At the MACE-MPA-0+D3(BJ) (machine-learned potential) level, C2BiSbO6 [R3m] (remark: doubtful: the cell and its end members may not have kept one structure) shows an energy of mixing from CBiO3 and CSbO3 in the R-3m structure of 4.043 meV/atom.